| Formula | Space group | Case | Functional | Substitution energy [eV] |
|---|---|---|---|---|
| Sc5SnBi4 | I4/m | Ag substituting for Bi, 1 in 12 | PET-OMAD-S (machine-learned potential) | 1.9 |